We ran hybrid DFT (HSE06) on W(Mg) in karrooite (magnesium dititanate) (on 1 of 6 sublattice sites) (remark: doubtful: it includes the strain energy of another functional's geometry) and found that its substitution energy is 5.48 eV.

When Co substituting for Rh in NbRhNi4 (F-43m) (1 in 4) is calculated with DFT (r2SCAN) (remark: doubtful: two programs disagree under PBEsol), the density of states within about 0.4 eV of the Fermi level is 0.820 states/eV per atom, the net spin moment of the cell is 7.723 μB and the largest spin moment on one atom is 1.869 μB.

We ran DFT (LDA) on Mo7Ni (Im-3m) and found that its density of states within about 0.4 eV of the Fermi level is 0.899 states/eV per atom.

We ran hybrid DFT (HSE06) on tetragonal Ag5InF8 (#82) and found that its calculated widest gap near the Fermi level is 1.866 eV and its calculated gap between filled and empty levels is 1.866 eV.

When Mg2Y2Pd8Sn3Pb (Cm) is calculated with DFT-PBEsol, the formation energy is -0.73 eV/atom.

We ran DFT-PBEsol on orthorhombic HfPdAu2 (#59) (remark: without LO-TO splitting) and found that its highest zone-center phonon frequency is 176 cm-1.

When V(S)^{0} (site 3 of 5) in trigonal Cd2Zn6S5Se3 (#156) (48-atom host supercell, chemical potentials taken from the elemental phases) is calculated with DFT-PBEsol, the formation energy is 3.80 eV.

We ran HSEsol on monoclinic In5Te6 (#12) and found that its density of states within about 0.4 eV of the Fermi level is 0.234 states/eV per atom.

When V(Au)^{0} in orthorhombic La2PtAuZn4 (#38) (32-atom host supercell, chemical potentials taken from the elemental phases) is calculated with hybrid DFT (HSE06) (remark: doubtful: it includes the strain energy of another functional's geometry), the formation energy is 1.58 eV.

We ran DFT (r2SCAN) on V(Ni)^{0} in orthorhombic Hf2NiSi3 (#69) (36 atoms/cell) and found that its density of states within about 0.4 eV of the Fermi level is 0.250 states/eV per atom.

When Pt(Ni) in tetragonal Ir2CoNi (#139) (on 1 of 8 sublattice sites) is calculated with HISS, the largest spin moment on one atom is 2.391 μB.

We ran HISS on the (110) surface of NiCu3 (P4/mmm) (8.8 Å film) and found that its density of states within about 0.2 eV of the Fermi level is 0.296 states/eV per atom.

We ran MS0 on a slab cut parallel to the (100) plane of V2Al3 (film thickness ~9 Å, {310}-oriented with respect to the parent cubic axes, In in place of the outermost Al) and found that its work function is 4.05 eV.

We ran SCAN+rVV10 on Cu(i)^{0} in monoclinic InGa5As5Sb (#6) (24-atom host supercell, chemical potentials taken from the elemental phases) (remark: doubtful: it includes the strain energy of another functional's geometry) and found that its formation energy is 1.64 eV.

When tetragonal MgPdAu6 (#139) is calculated with PET-OMAD-S (machine-learned potential), the bulk modulus is 150 GPa.

When monoclinic TiNiCu2 (#11) is calculated with DFT-PBEsol (remark: without LO-TO splitting), the highest zone-center phonon frequency is 288 cm-1.